DFT (PBEsol) predicts that monoclinic ordered Hf0.5Zr0.25Ti0.25O2 (P2) (uniaxial strain ε = +1.6% along [001]) has a calculated Eg of 3.04 eV.
hybrid DFT (HSE06) predicts that orthorhombic FeHf2NbO8 (Cmm2) has a calculated Eg of 3.36 eV.